First-principles data

At the DFT (PBEsol) level, Sc₆TeO₁₂ in #148 (at 12 GPa) shows a volume of 10.6 A^3/atom.

According to EAM (force field), Ti2W5 in C2/m (remark: without LO-TO splitting) has a highest optical phonon frequency at Γ of 325 cm^-1.

According to DFT (PBEsol), CuFeBi in #129 (-0.8% uniaxial strain along [001]) has a net magnetic moment μ of 0.80 μ_B/atom.

At the r²SCAN+D3(BJ) level, FeTeCl₇ in #1 shows a largest local spin magnetic moment μ_spin of 3.874 Bohr magnetons.

According to DFT-LDA, CoNiGa2 in Pm has a density of states within about 0.2 eV of the Fermi energy of 0.498 states/eV per atom and an average vF of 4.172 10⁵ m/s.

At the DFT (PBEsol) level, Ti₃N in #182 shows a volume of 13.5 A^3/atom.

According to DFT (PBEsol), SnAu₂SbBi₂ in #8 (at 4 GPa) has a volume of 25.6 A^3/atom.

According to r2SCAN meta-GGA, Sc₃GaAl₃N₇ in #160 (+2% uniaxial strain along [1-100]) has a calculated minimum direct band gap of 2.276 eV.